{"formula": "PbZrO3", "sg": "R-3c", "xc": "HSE06 hybrid DFT", "calculated VBM–CBM gap [eV]": 3.8}
{"formula": "Mg₂CdSe₂Te", "sg": "Cmc2₁, no. 36", "xc": "HSE06 hybrid DFT", "calculated VBM–CBM gap [eV]": 2.8}
{"formula": "Ga₂Al₄P₅As", "sg": "P3m1, no. 156", "case": "-4.5% (0001) biaxial strain, out-of-plane dimension fixed", "xc": "HSE06 hybrid DFT", "calculated VBM–CBM gap [eV]": 1.5}
{"formula": "AlGaS₂Se", "sg": "Cmc2₁, no. 36", "case": "+1.6% biaxial strain parallel to (010)", "xc": "DD-r2SCANH", "calculated VBM–CBM gap [eV]": 3.5}
{"formula": "tricalcium divanadate", "sg": "C2, no. 5", "xc": "HSE06 hybrid DFT", "calculated VBM–CBM gap [eV]": 5.1, "experiment": "Ca3V2O8 (R3c): optical gap 3.5 eV (fundamental absorption boundary, optical absorption)"}
{"formula": "ZrSn₃Se₆Te₂", "sg": "P3m1, no. 156", "case": "in the unit cell of ZrPt₃Se₆Te₂", "xc": "rev-vdW-DF2", "calculated VBM–CBM gap [eV]": 0.0}
{"formula": "SrZrTeO₆", "sg": "P312, no. 149", "xc": "HSE06 hybrid DFT", "calculated VBM–CBM gap [eV]": 4.6}
{"formula": "Pb2CdBr6", "sg": "P-31m", "xc": "RS-DDH", "calculated VBM–CBM gap [eV]": 4.1}
{"formula": "CsBrF₂", "sg": "R-3m, no. 166", "case": "in the unit cell of RbBrF₂", "xc": "SOGGA", "calculated VBM–CBM gap [eV]": 3.1}
{"formula": "Mg₂Hg₂SSe₃", "sg": "R3m, no. 160", "xc": "HSE06 hybrid DFT", "calculated VBM–CBM gap [eV]": 0.9}
{"formula": "PbAg2SnS4", "sg": "I222", "case": "started as I222 (form 1)", "xc": "r2SCAN meta-GGA", "calculated VBM–CBM gap [eV]": 0.8}
{"formula": "MgZnMo₂N₄", "sg": "P-3m1, no. 164", "case": "-3.6% [0001] uniaxial strain, lateral dimensions fixed", "xc": "HSE06 hybrid DFT", "calculated VBM–CBM gap [eV]": 1.1}
{"formula": "Cu2SnS3", "sg": "Cc", "xc": "WC", "calculated VBM–CBM gap [eV]": 0.0}
{"formula": "Zn₄AlGaO₇", "sg": "P6₃/mmc, no. 194", "case": "+3% (0001) biaxial strain, out-of-plane dimension fixed", "xc": "LC-ωPBE", "calculated VBM–CBM gap [eV]": 8.5}
{"formula": "ordered Mg₀.₅Cd₀.₅Se", "sg": "Amm2, no. 38", "case": "-0.5% biaxial strain parallel to (100)", "xc": "vdW-DF-cx", "calculated VBM–CBM gap [eV]": 1.4}
{"formula": "NiCdF₆", "sg": "R-3, no. 148", "case": "+2% [0001] uniaxial strain, lateral dimensions fixed", "xc": "r2SCAN meta-GGA", "calculated VBM–CBM gap [eV]": 2.0}
{"formula": "TiVPtSe6", "sg": "Cm", "xc": "HSE06+D3(BJ)", "calculated VBM–CBM gap [eV]": 0.0}
{"formula": "CsRbNaYCl₆", "sg": "F-43m, no. 216", "case": "-1.6% biaxial strain parallel to (001)", "xc": "DFT-LDA", "calculated VBM–CBM gap [eV]": 4.9}
{"formula": "antimony sesquioxide", "sg": "P2₁/m, no. 11", "xc": "r2SCANh", "calculated VBM–CBM gap [eV]": 3.9, "experiment": "Sb2O3 (senarmontite, Fd-3m): band gap 4.2 eV"}
{"formula": "Pb₇STe₆", "sg": "C2/m, no. 12", "case": "+1% (001) biaxial strain, out-of-plane dimension fixed", "xc": "HSE06 hybrid DFT", "calculated VBM–CBM gap [eV]": 1.1}
{"formula": "FeCo₃Au₃", "sg": "Cm, no. 8", "xc": "HISS", "calculated VBM–CBM gap [eV]": 0.0}
{"formula": "Zr2Pb2S7Se", "sg": "Cm", "case": "at 4 GPa", "xc": "r2SCAN meta-GGA", "calculated VBM–CBM gap [eV]": 0.0}
{"formula": "Ca₂AlO₄", "sg": "I4/mmm, no. 139", "xc": "DFT (PBEsol)", "calculated VBM–CBM gap [eV]": 0.0}
{"formula": "TiSn2S6", "sg": "R-3", "xc": "r2SCAN+D3(BJ)", "calculated VBM–CBM gap [eV]": 0.3}